First-principles data

We ran rVV10 on orthorhombic TeSe3O8 [Ama2] (remark: doubtful: the cell and its end members may not have kept one structure) and found that its SeO2–TeO2 mixing energy (P42/mbc endmembers as reference) is 2.619 meV atom⁻¹.